First-principles data

the aqueous [NbO(C$_{2}$H$_{4}$NO$_{2}$)(C$_{2}$H$_{5}$NO$_{2}$)(OH)$_{2}$] complex (distorted octahedral, singlet, ligand bound by 1 amine N and 2 carboxyl O, protonated at amine N; ligand, in any protonation state: glycinate) was studied in ωB97M-V/SMD//B3LYP-D4 with no outer waters, where its Nb charge in Knizia's intrinsic atomic orbital scheme equals 1.78 e, its intrinsic atomic orbital (IAO) charge of the C$_{2}$H$_{4}$NO$_{2}$ ligand equals -0.41 e, its intrinsic atomic orbital (IAO) charge of the C$_{2}$H$_{5}$NO$_{2}$ ligand equals 0.11 e, its IAO-derived charge on the oxo (=O) ligand equals -0.68 e, its average intrinsic atomic orbital (IAO) charge per OH ligand equals -0.40 e and its net atomic charge of the most positive H from IAO population analysis equals 0.413 e.